compound; symmetry; case; method; remark; result
V3GeC; Cmcm, no. 63; DFT-r2SCAN optimised structure, a0 < c0 < b0; LAK + Boltzmann transport with a constant relaxation time; "the same calculation in r2SCAN missed its lab check on Hall coefficients for a constant mean free path; so anisotropic that a polycrystal's value can lie far from the mean"; "low-field ordinary Hall constant at 295 K for a field applied along the a direction (positive if hole-like) -1.73 ×10⁻¹⁰ m³/C; ordinary low-field Hall coefficient RH for B ∥ b at 295 K (negative for electrons) -0.566 ×10⁻¹⁰ m³/C; ordinary Hall resistivity per unit field ρH/B at 295 K for weak B along c (negative for electron-like conduction) -8.10 ×10⁻¹⁰ m³/C; direction-averaged ordinary low-field Hall coefficient RH at 295 K (negative for electrons) -3.46 ×10⁻¹⁰ m³/C"
C11b Zr2Pd; -; r2SCAN-relaxed structure; r²SCAN + SOC + Boltzmann transport with a constant mean free path; the same calculation in r2SCAN missed its lab check; "low-field ordinary Hall constant at 295 K for a field applied along the a direction (positive if hole-like) 2.41 ×10⁻¹⁰ m³/C; ordinary Hall resistivity per unit field ρH/B at 295 K for weak B along c (negative for electron-like conduction) -0.723 ×10⁻¹⁰ m³/C; direction-averaged ordinary low-field Hall coefficient RH at 295 K (negative for electrons) 1.37 ×10⁻¹⁰ m³/C"
Rh2Al9; P21/c; r2SCAN structure, axes a < b < c; r²SCAN + Boltzmann transport with a constant relaxation time; this method missed its lab check on Hall coefficients for a constant mean free path; direction-averaged ordinary low-field Hall coefficient RH at 295 K (negative for electrons) 2.53 ×10⁻¹⁰ m³/C
BaHg2Tl2; P4_2/mnm, no. 136; r2SCAN-relaxed structure; HSE06 + Boltzmann transport with a constant relaxation time; "the same calculation in r2SCAN missed its lab check on Hall coefficients for a constant mean free path; the mean Hall coefficient's sign depends on the scattering that is assumed"; "low-field ordinary Hall constant at 295 K for a field applied along the a direction (positive if hole-like) -2.79 ×10⁻¹⁰ m³/C; ordinary Hall resistivity per unit field ρH/B at 295 K for weak B along c (negative for electron-like conduction) 2.95 ×10⁻¹⁰ m³/C; direction-averaged ordinary low-field Hall coefficient RH at 295 K (negative for electrons) -0.879 ×10⁻¹⁰ m³/C"
ZrBr; R-3m, no. 166; r2SCAN-relaxed structure; HSE06 + Boltzmann transport with a constant mean free path; "the same calculation in r2SCAN missed its lab check; without dispersion, so weakly bound layers or chains may lie too far apart; its Fermi surface is small, so slight doping could change this greatly; it has a gap, or nearly one, in some functional, so may be no metal; the mean Hall coefficient's sign depends on the scattering that is assumed; so anisotropic that a polycrystal's value can lie far from the mean; numerically unsure, as it hardly conducts in one direction"; "low-field ordinary Hall constant at 295 K for a field applied along the a direction (positive if hole-like) -329 ×10⁻¹⁰ m³/C; ordinary Hall resistivity per unit field ρH/B at 295 K for weak B along c (negative for electron-like conduction) 337 ×10⁻¹⁰ m³/C; direction-averaged ordinary low-field Hall coefficient RH at 295 K (negative for electrons) -107 ×10⁻¹⁰ m³/C"
Hf2CoP; P2_1/m, no. 11; after r2SCAN structural relaxation, unit cell with b < a < c; LAK + Boltzmann transport with a constant mean free path; the same calculation in r2SCAN missed its lab check; direction-averaged ordinary low-field Hall coefficient RH at 295 K (negative for electrons) 0.324 ×10⁻¹⁰ m³/C
LaPtGe; I41md; r2SCAN structure; PBEsol + Boltzmann transport with a constant relaxation time; the same calculation in r2SCAN missed its lab check on Hall coefficients for a constant mean free path; "low-field ordinary Hall constant at 295 K for a field applied along the a direction (positive if hole-like) 4.47 ×10⁻¹⁰ m³/C; ordinary Hall resistivity per unit field ρH/B at 295 K for weak B along c (negative for electron-like conduction) -0.367 ×10⁻¹⁰ m³/C; direction-averaged ordinary low-field Hall coefficient RH at 295 K (negative for electrons) 2.86 ×10⁻¹⁰ m³/C"
YRh2Si; P6_3/mmc, no. 194; r2SCAN-relaxed structure; r²SCAN + Boltzmann transport with a constant mean free path; "this method missed its lab check; a component's sign depends on the scattering that is assumed; the bands' parts of the mean Hall coefficient nearly cancel, so unequal scattering could change even its sign; so anisotropic that a polycrystal's value can lie far from the mean"; "low-field ordinary Hall constant at 295 K for a field applied along the a direction (positive if hole-like) 3.26 ×10⁻¹⁰ m³/C; ordinary Hall resistivity per unit field ρH/B at 295 K for weak B along c (negative for electron-like conduction) -3.97 ×10⁻¹⁰ m³/C; direction-averaged ordinary low-field Hall coefficient RH at 295 K (negative for electrons) 0.851 ×10⁻¹⁰ m³/C"
BaPtIn2; Cmcm, no. 63; DFT-r2SCAN optimised structure, a0 < c0 < b0; r²SCAN + SOC + Boltzmann transport with a constant relaxation time; "the same calculation in r2SCAN missed its lab check on Hall coefficients for a constant mean free path; the mean Hall coefficient's sign depends on the scattering that is assumed"; "low-field ordinary Hall constant at 295 K for a field applied along the a direction (positive if hole-like) -2.27 ×10⁻¹⁰ m³/C; ordinary low-field Hall coefficient RH for B ∥ b at 295 K (negative for electrons) 6.18 ×10⁻¹⁰ m³/C; ordinary Hall resistivity per unit field ρH/B at 295 K for weak B along c (negative for electron-like conduction) 1.75 ×10⁻¹⁰ m³/C; direction-averaged ordinary low-field Hall coefficient RH at 295 K (negative for electrons) 1.89 ×10⁻¹⁰ m³/C"
TiAl3-type TaNi3; -; -; PBEsol + Boltzmann transport with electron-phonon scattering; the same calculation in r2SCAN missed its lab check on Hall coefficients for a constant mean free path; "low-field ordinary Hall constant at 295 K for a field applied along the a direction (positive if hole-like) 1.78 ×10⁻¹⁰ m³/C; ordinary Hall resistivity per unit field ρH/B at 295 K for weak B along c (negative for electron-like conduction) 1.51 ×10⁻¹⁰ m³/C; direction-averaged ordinary low-field Hall coefficient RH at 295 K (negative for electrons) 1.70 ×10⁻¹⁰ m³/C; phonon-limited Hall mobility at 295 K from direction-averaged transport coefficients 18 cm² V⁻¹ s⁻¹"
klockmannite CuSe; P63/mmc; r2SCAN structure; LAK + Boltzmann transport with a constant relaxation time; "the same calculation in r2SCAN missed its lab check on Hall coefficients for a constant mean free path; so anisotropic that a polycrystal's value can lie far from the mean"; "low-field ordinary Hall constant at 295 K for a field applied along the a direction (positive if hole-like) 4.25 ×10⁻¹⁰ m³/C; ordinary Hall resistivity per unit field ρH/B at 295 K for weak B along c (negative for electron-like conduction) 7.81 ×10⁻¹⁰ m³/C; direction-averaged ordinary low-field Hall coefficient RH at 295 K (negative for electrons) 5.44 ×10⁻¹⁰ m³/C"
Ir2Al9; P2_1/c, no. 14; relaxed using the r2SCAN functional, a the shortest axis and c the longest; LAK + Boltzmann transport with a constant mean free path; "the same calculation in r2SCAN missed its lab check; a component's sign depends on the scattering that is assumed"; direction-averaged ordinary low-field Hall coefficient RH at 295 K (negative for electrons) 2.44 ×10⁻¹⁰ m³/C